DFT results

HSE run on CaCrO4 (Imma) finished: median optical excitation energy = 7.604 eV
mBEEF run on Fr3KBrCl3 (Amm2) finished: median optical excitation energy = 11.16 eV
SOGGA11-X run on CuF3 (C2/m) (remark: doubtful: the result may have an error that comes from the set-up or the analysis) finished: median optical excitation energy = 8.771 eV
mTASK run on zinc-blende MgSe, biaxially strained by +1.5% in the (001) plane finished: median optical excitation energy = 9.338 eV
GAM run on α-SeO2 finished: median optical excitation energy = 6.675 eV
r2SCAN+D3(BJ) run on CS2 (Cmce), at 1 GPa finished: median optical excitation energy = 4.285 eV
r²SCAN run on Ga6As3P2Sb (Cm) finished: median optical excitation energy = 3.555 eV
GGA-PBEsol run on Na2CuPS4 (I-42m) finished: median optical excitation energy = 5.229 eV
rev-vdW-DF2 run on AuCN (P6mm) finished: median optical excitation energy = 4.176 eV
G0W0+BSE run on hexagonal SrNiO3, at 3 GPa (remark: doubtful: the differences between the cells may be largely numerical noise or rounding) finished: median optical excitation energy = 6.292 eV
HLE17 run on BiF3 (Cmcm) finished: median optical excitation energy = 8.798 eV
HSE06+BSE run on K2AuCuTe2 (C2/m) finished: median optical excitation energy = 3.600 eV
r²SCAN run on MgZnBiSbN4 (Pc), biaxially strained by -1% in the (001) plane finished: median optical excitation energy = 4.822 eV, energy difference ΔE with respect to the unstrained lattice = 0.542 meV per atom, direction-averaged in-plane stress σ_ip (positive for tension) = -0.518 GPa
r²SCAN run on cubic antiperovskite Ca3GeO (remark: doubtful) finished: median optical excitation energy = 2.334 eV
TASK run on AgAlGeS4 (I-4) finished: median optical excitation energy = 7.620 eV
HSE run on orthorhombic perovskite MgTiO3 (Pnma) finished: median optical excitation energy = 7.608 eV
HSE run on GeHfO3 (P4mm) (remark: doubtful: two programs disagree under PBEsol) finished: median optical excitation energy = 8.019 eV
r²SCAN run on CuNbO3 (P2_1/c) (remark: doubtful: two programs disagree under PBEsol) finished: median optical excitation energy = 3.356 eV
HSE06+BSE run on TlGaCl6 (C2) finished: median optical excitation energy = 8.062 eV
r2SCAN+D3(BJ) run on BS (P-3m1) finished: median optical excitation energy = 7.458 eV
r²SCAN run on Ba2ZrTiO6 (P4/mmm) finished: median optical excitation energy = 7.767 eV
r²SCAN run on BaCu2SiTe4 (I222) finished: median optical excitation energy = 4.263 eV
MS1 run on MgPb3S2SeTe (I4mm), uniaxial strain ε = +1.6% along [110] finished: median optical excitation energy = 2.974 eV
GGA-PBEsol run on Ca2HfGeO6 (I4/m) finished: median optical excitation energy = 8.547 eV